Computed values

LDA on r2SCAN+rVV10 geometries run on m-ZrO2 (001) slab in vacuum (P21/c, 6 cation layers), 2 O per face in a 27 Å² surface unit cell, each replaced with 2 F (remark: not checked against measurements) finished: E_surf (mean of both faces, relative to the crystal and free HF and H2O at 0 K) = -1.04 J m⁻², relative energy (references: monoclinic P21/c bulk, free HF and free H2O, 0 K) = -289.9 meV per cation, reaction energy relative to the bare film per O replaced by 2 F, consuming HF and releasing H2O (negative if favorable) = -2.411 eV, magnitude of the vacuum-level step across the film = 0.00 eV